Computed values

At the r2SCAN on HSE06 geometries level, a tungsten dopant on an aluminum site in AlN (charge -1, spin 2, about Cs symmetry, nucleus: N with 3 Al at 1.85 to 1.87 Å and 1 W at 2.09 Å, 2.09 Å from the atom with the most spin) (remark: sensitive to the k-mesh) shows a ¹⁴N nuclear quadrupole coupling constant of 0.73 MHz and a Voronoi atomic spin population ρ of 0.159 electrons.
According to r2SCAN on HSE06 geometries, a sulfur dopant on a nitrogen site complexed with an oxygen dopant on a nitrogen site in zinc-blende BN (charge +1, spin 1/2, about Cs symmetry, nucleus: N with 4 B at 1.55 to 1.57 Å, 3.68 Å from the atom with the most spin, mean of 2 alike) (remark: this charge is never the stable one) has a ¹⁴N nuclear quadrupole coupling constant of -0.17 MHz and a Voronoi atomic spin population ρ of 0.009 electrons.